Calculated properties

Crystal & Space group & Method & Remark & Energy of mixing from Na4SiGeO6 and Na4SiGeS6 in the Cm structure [meV/atom] \\
\hline
Na4SiGeS4O2 & Cm & GGA-PBEsol & doubtful: it includes the strain energy of another functional's geometry & -40.91 \\